DFT results

rMS-RPBEl run on Zn2AuLaGe (I4mm), Pt-for-Au substitution, substituted fraction x = 1/5 (remark: doubtful: it includes the strain energy of another functional's geometry) finished: ΔE_sub = -0.50 eV
DFT (PBEsol) run on La8Sb5Te (I-4), Mo-for-Sb substitution (site 2 of 2), substituted fraction x = 1/10 finished: ΔE_sub = 4.36 eV